Simulation summary

Within r2SCAN, the 24 Zn atoms in low-density amorphous InGaZnO$_{4}$ (5.24 g/cm³) (pristine, quenched model 3) (remark: such values missed their lab check; a learned potential made the glass) is found to have a mean abs(C_Q) of Zn-67 over all sites of 29.5 MHz and a mean absolute ⁶⁷Zn quadrupolar coupling constant C_Q over the 21 sites coordinated by 4 O atoms of 27.9 MHz.